Computed values

formula & case & functional & remark & initial-state O 1s core-level binding energy shift relative to the O average in the defect-free film [eV] & initial-state O 1s core-level binding energy shift relative to the same atom in the defect-free structure [eV] \\
\hline
amorphous InGaZnO4 & O atom (bonded to 1 In, 1 Ga and 1 Zn; 2.84 Å from the defect) at an O vacancy (charge 0; the missing O was bonded to 1 In, 2 Ga and 1 Zn; nearest metals Ga at 1.5 Å, Ga at 1.7 Å, Zn at 2.2 Å, In at 2.4 Å and Ga at 3.5 Å) & DFT-r2SCAN & not checked against measurements; a learned potential made the glass; with the core hole its sign may differ & -0.23 & -0.09 \\
amorphous InGaZnO_x (In/Ga/Zn molar ratio 4/2/3) & O atom (bonded to 2 In and 2 Zn; 3.76 Å from the defect) at interstitial H (charge -1; as a hydroxyl; nearest metals Zn at 2.3 Å, Ga at 2.3 Å, Zn at 2.6 Å, Zn at 2.7 Å and In at 2.7 Å) & DFT-r2SCAN & not checked against measurements; a learned potential made the glass; metals trap two of the electrons, and in HSE06 such forms are almost never as stable as charge +1; without the cell's charged background, about 0.2 eV higher per unit of positive charge; with the core hole its sign may differ & 0.12 & -0.21 \\
amorphous InGaZnO_x (In/Ga/Zn molar ratio 3/1/1) & O atom (bonded to 2 In and 2 Ga; 2.57 Å from the defect) at an O vacancy (charge +2; the missing O was bonded to 4 In; nearest metals In at 2.4 Å, Ga at 2.4 Å, In at 2.6 Å, In at 2.7 Å and In at 2.7 Å) & DFT-r2SCAN & not checked against measurements; a learned potential made the glass; the structure isn't a minimum in HSE06; without the cell's charged background, about 0.2 eV higher per unit of positive charge; with the core hole its sign may differ & 0.46 & 0.35 \\
In2O3 (amorphous) & O atom (bonded to 3 In; 3.96 Å from the defect) at interstitial H (charge -1; as H on metal; nearest metals In at 2.0 Å, In at 2.0 Å, In at 2.6 Å, In at 2.8 Å and In at 3.4 Å) & DFT-r2SCAN & not checked against measurements; a learned potential made the glass; usually not the lowest form at this charge; without the cell's charged background, about 0.2 eV higher per unit of positive charge; with the core hole its sign may differ & -0.47 & 0.02 \\